| compound | case | functional | remark | reactant Ead (negative for exothermic adsorption) [eV] | reaction energy after byproduct desorption, relative to the separated reactants [eV] | reaction energy from isolated reactants to adsorbed products (before desorption) [eV] | gaseous product desorption energy [eV] |
|---|---|---|---|---|---|---|---|
| amorphous SiO2 with 4.1 OH per nm² | reaction (O)2Sn(NMe2)2* + H2O → (O)2Sn(NMe2)(OH)* + HNMe2 (co-reactant's ligand exchange; following O-H* + Sn(NMe2)4 → O-Sn(NMe2)3* + HNMe2 and then O-H* + O-Sn(NMe2)3* → (O)2Sn(NMe2)2* + HNMe2; the grafted Sn is bonded to two O of the surface), 1.45 nm² cell | HSE06-D3(BJ)//r2SCAN+rVV10 with a CCSD(T) cluster correction | not checked against measurements; one patch of a glass that a learned potential made | -0.68 | 0.04 | -1.49 | 1.53 |